DFT results

formula, space group, system, functional, net spin magnetization integrated over the cell [μB], maximum spin magnetic moment on a single atom [μB]
AsMnO6Sr2, I4/m, "neutral point defect V_Mn, 40-atom cell", DFT-r2SCAN, 9, 2.670